DFT results

Compound; Case; Theory; Remark; Result
clean Mo(110) surface; "reaction MoOCl4 → MoOCl3* + Cl* at a full inhibitor layer of ethanol (bound by EtOH → C2H5O* + ½ H2; 5.9 per nm²), 1.54 nm² cell, gas at 10 Pa"; transition-state theory on rev-vdW-DF2//r2SCAN+rVV10; "not checked against measurements; an upper limit; the inhibitors move aside, over an unknown barrier; with estimated vibrations"; log10 of the reaction probability per collision (400 °C) 0.0
gas-phase ligand exchange SiH3N(CH3)2 + AlH(CH3)2 → SiH4 + Al(N(CH3)2)(CH3)2; -; transition-state theory with Eckart tunneling on ωB97M-V//ωB97X-D3(BJ); "not checked against measurements; overstated, as the saddle lies below the reactants"; "log10 of the reaction probability per collision (100 °C, high-pressure limit) -1.1; log10 of the reaction probability per collision (200 °C, high-pressure limit) -2.2; log10 of the reaction probability per collision (300 °C, high-pressure limit) -3.0; log10 of the reaction probability per collision (400 °C, high-pressure limit) -3.5"
gas-phase abstraction from Si(CH₃)₄ by OH to form Si(CH₂)(CH₃)₃ and H₂O; -; transition-state theory with Eckart tunneling on ωB97M-V//ωB97X-D3(BJ); -; "log10 of the reaction probability per collision (100 °C, high-pressure limit) -2.9; log10 of the reaction probability per collision (200 °C, high-pressure limit) -2.9; log10 of the reaction probability per collision (300 °C, high-pressure limit) -2.9; log10 of the reaction probability per collision (400 °C, high-pressure limit) -2.8"
the gas-phase abstraction Ru(dmpd)2 + CH3 → Ru(CH3C(CH2)CHC(CH2)CH2)(dmpd) + CH4; dmpd: 2,4-dimethylpentadienyl; transition-state theory with Eckart tunneling on ωB97M-V//ωB97X-D3(BJ); not checked against measurements; "log10 of the reaction probability per collision (100 °C, high-pressure limit) -9.0; log10 of the reaction probability per collision (200 °C, high-pressure limit) -8.1; log10 of the reaction probability per collision (300 °C, high-pressure limit) -7.4; log10 of the reaction probability per collision (400 °C, high-pressure limit) -6.9"
clean W(110) surface; "reaction MoCl5 → MoCl4* + Cl* at a full inhibitor layer of 2,2,6,6-tetramethyl-3,5-heptanedione (enol) (bound by Hthd → C11H19O2* + ½ H2; 1.3 per nm²), less one molecule per cell,, 1.48 nm² cell, gas at 10 Pa"; transition-state theory on r2SCAN+rVV10; "not checked against measurements; an unconfirmed saddle; with estimated vibrations"; log10 of the reaction probability per collision (400 °C) 0.0
clean Cu(111) surface; "reaction [CH3S]* + HfCl4 → Cl* + [CH3S]HfCl3 at a full inhibitor layer of methanethiol (bound by MeSH → CH3S* + ½ H2; 6.1 per nm²), less one molecule per cell,, 1.48 nm² cell, gas at 10 Pa"; transition-state theory on r2SCAN+rVV10; "not checked against measurements; no saddle was found; the products lie above the transition state; with estimated vibrations"; log10 of the reaction probability per collision (250 °C) -4.5
a-HfO₂ with a surface OH coverage of 6.7 per nm²; "reaction [C4H9O3P]H* + Hf(OtBu)4 → [C4H9O3P]Hf(OtBu)3* + tBuOH (Hf(OtBu)4 = tetrakis(tert-butoxo)hafnium) at a full inhibitor layer of butylphosphonic acid (bound by BuPO3H2 + OH* → PC4H10O3* + H2O; 3.3 per nm²), less one molecule per cell,, 1.19 nm² cell, gas at 10 Pa"; transition-state theory on HSE06-D3(BJ)//r2SCAN+rVV10; "not checked against measurements; one patch of a glass that a learned potential made; with estimated vibrations"; log10 of the reaction probability per collision (250 °C) -6.3
gas-phase reaction Hf(CH3)2Cp2 + Si(OH)(OSiH3)3 → Hf(OSi(OSiH3)3)(CH3)Cp2 + CH4; "second reactant: a molecular model of a lone silanol; surface modeled: silica"; transition-state theory with Eckart tunneling on ωB97M-V//ωB97X-D3(BJ); "not checked against measurements; overstated, as the saddle lies below the reactants"; "log10 of the reaction probability per collision (100 °C, high-pressure limit) -9.3; log10 of the reaction probability per collision (200 °C, high-pressure limit) -9.2; log10 of the reaction probability per collision (300 °C, high-pressure limit) -9.1; log10 of the reaction probability per collision (400 °C, high-pressure limit) -9.1"
gas-phase reaction Ru(cymene) + Si(OH)(NH2)3 → RuH(OSi(NH2)3)(cymene); "second reactant: a molecular model of a silanol on nitride; surface modeled: silicon nitride; cymene: p-cymene"; transition-state theory with Eckart tunneling on ωB97M-V//ωB97X-D3(BJ) (ωB97X-V for some structures); "not checked against measurements; another of the model's groups binds in the highest saddle, which may lie too low; needs a change of spin, so may be far slower; overstated, as the saddle lies below the reactants"; "log10 of the reaction probability per collision (100 °C, singlet path, high-pressure limit) 0.0; log10 of the reaction probability per collision (200 °C, singlet path, high-pressure limit) -0.3; log10 of the reaction probability per collision (300 °C, singlet path, high-pressure limit) -1.4; log10 of the reaction probability per collision (400 °C, singlet path, high-pressure limit) -2.5"
gas-phase silylation Ru(acac)2(CO)2 + Si2H6 → Ru(SiH3)(acac)(CO)2 + SiH3OC(CH3)(CHC(CH3)(O)); acac: acetylacetonate; transition-state theory with Eckart tunneling on ωB97M-V//ωB97X-D3(BJ); "not checked against measurements; part of the path wasn't followed, so the barrier may be higher; a far lower saddle may exist"; "log10 of the reaction probability per collision (100 °C, high-pressure limit) -24.5; log10 of the reaction probability per collision (200 °C, high-pressure limit) -20.6; log10 of the reaction probability per collision (300 °C, high-pressure limit) -18.0; log10 of the reaction probability per collision (400 °C, high-pressure limit) -16.1"
PtCl₂(CO) + CH₃CH₂I → Pt(C₂H₅)Cl₂I(CO) (gas phase, oxidative addition); -; transition-state theory with Eckart tunneling on ωB97M-V//ωB97X-D3(BJ); "this method missed its lab check on rates; may be far slower at low pressure; the pair may be trapped as a complex; backside and radical paths weren't searched"; "log10 of the reaction probability per collision (100 °C, high-pressure limit) -6.5; log10 of the reaction probability per collision (200 °C, high-pressure limit) -6.3; log10 of the reaction probability per collision (300 °C, high-pressure limit) -6.2; log10 of the reaction probability per collision (400 °C, high-pressure limit) -6.0"
gas-phase formation of MoBr₃Cl and SiH₂BrCl from MoBr₄ and SiH₂Cl₂ via ligand exchange; -; transition-state theory with Eckart tunneling on ωB97M-V//ωB97X-D3(BJ); not checked against measurements; "log10 of the reaction probability per collision (100 °C, high-pressure limit) -16.5; log10 of the reaction probability per collision (200 °C, high-pressure limit) -14.1; log10 of the reaction probability per collision (300 °C, high-pressure limit) -12.4; log10 of the reaction probability per collision (400 °C, high-pressure limit) -11.3"